DFT results

crystal & symmetry & system & method & remark & result \\
\hline
TiOsCoGa & F-43m & - & LDA & - & cell volume per atom 12.8 Å3/atom \\
Pt$_4$Ni$_3$PdSi$_4$ & #121 & - & PBEsol & - & formation energy from the elements -0.68 eV atom⁻¹ \\
VRhGe & #216 & - & CAM-B3LYP & - & softest optical mode frequency at q = 0 (negative if unstable) 232.5 cm-1 \\
Ti$_2$VB$_6$ & #191 & - & MACE-MPA-0 (machine-learned potential) & - & C$_{44}$ 284.6 GPa; Poisson's ratio ν$_H$ in the Hill approximation 0.161; polycrystalline longitudinal sound velocity 11.80 km/s; transverse sound velocity v$_t$ of the polycrystalline aggregate 7.497 km/s; Debye temperature derived from elastic moduli 1212 K \\
CuInSn & #131 & - & r2SCAN & - & cell volume per atom 21.4 Å3/atom \\
ordered CdS$_{0.25}$Se$_{0.75}$ & #160 & -2% biaxial strain in the (0001) plane & HISS & - & computed lowest direct bandgap 1.917 eV; ΔE vs. the undeformed cell 6.824 meV atom⁻¹; average in-plane normal stress (+ tensile, − compressive) -2.000 GPa \\
Ti$_2$SnAsTe$_2$ & #115 & - & LDA & - & formation energy from the elements -0.57 eV atom⁻¹ \\
LiO$_2$Cl & #15 & - & PBEsol & - & computed energy gap 2.26 eV \\
TaS$_2$IBr & #2 & - & rVV10 & - & B$_0$ 26 GPa \\
D022 titanium trialuminide & - & - & r2SCAN+D3(BJ) & - & cell volume per atom 15.4 Å3/atom \\
AuGaTe2 & I-42d & - & LDA & - & cell volume per atom 28.6 Å3/atom \\
HgSn$_4$SeTe$_4$ & #107 & on the lattice of PbSn4SeTe4 & PBEsol & doubtful: the cells may differ in a second way, such as a distortion that only some of them made, so their differences needn't come from the stated change & softest optical mode frequency at q = 0 (negative if unstable) -60.73 cm-1 \\
trigermanium tetranitride & #220 & - & PBEsol & - & softest optical mode frequency at q = 0 (negative if unstable) 141.9 cm-1 \\
SrMgZn$_2$F$_8$ & #65 & +1.6% biaxial strain in the (001) plane & PET-MAD-S 1.6 (machine-learned potential) & - & ΔE vs. the undeformed cell 2.928 meV atom⁻¹; average in-plane normal stress (+ tensile, − compressive) 2.199 GPa \\
CaBeSe2 & I-42d & - & rSCAN & - & computed energy gap 2.73 eV \\
Ba$_2$SrSO$_6$ & #225 & - & r2SCAN & - & softest optical mode frequency at q = 0 (negative if unstable) 116.3 cm-1; mean electronic dielectric constant ε$_∞$ 3.845; directionally averaged long-wavelength refractive index 1.961; linear birefringence (e-ray index minus o-ray index) 0.000 \\
pyrite-type zinc dioxide & - & - & r2SCAN50 & - & computed lowest direct bandgap 8.701 eV \\
LiScNiSi & #216 & - & PBEsol & - & softest optical mode frequency at q = 0 (negative if unstable) 218.3 cm-1 \\
Cd$_3$ZnSe$_3$Te & #8 & at 3 GPa & PET-OMAD-S (machine-learned potential) & without LO-TO splitting & highest-frequency Γ mode without LO–TO splitting 215 cm-1 \\
hexagonal Pd2Ge & P-62m & +2% biaxial strain in the (0001) plane & r2SCAN & - & out-of-plane strain normal to (0001) -3.462 % \\
NaSr$_2$LaTe$_4$ & #10 & - & HSE06 & - & mass density 4.900 g/cm³; ⟨d$_{NN}$⟩ 3.247 Å; unit-cell parameter a 8.050 Å; b 4.687 Å; c lattice constant 8.043 Å; cell angle beta (conventional cell) 108.9 ° \\
CaYPdAg & #216 & - & OFR2 & - & density of states within about 0.2 eV of the Fermi energy 0.616 states/eV per atom; mean magnitude of the group velocity on the Fermi surface 6.453 10⁵ m/s \\
LiFeTi2O6 & R3 & - & HSE06 & not the ground state & formation energy from the elements -2.70 eV atom⁻¹ \\
Ga$_2$Al$_2$As$_3$Sb & #5 & -3% biaxial strain in the (001) plane, other dimensions held & HISS & - & computed lowest direct bandgap 1.818 eV; ΔE vs. the undeformed cell 25.61 meV atom⁻¹; average in-plane normal stress (+ tensile, − compressive) -6.066 GPa \\